Simulation summary

According to PBEsol, the (110) face of alpha-PtTi (8.2 Å thick layer) has a work function of 4.37 eV. According to r2SCAN, the (100) face of AgMg<sub>2</sub>BaSi in I4mm, #107 (4.5 Å thick layer) has a mean distance to the nearest neighbour of 2.746 Å, a distance between the film's outermost nuclei of 3.507 Å and a shortest distance between two atoms of 2.579 Å.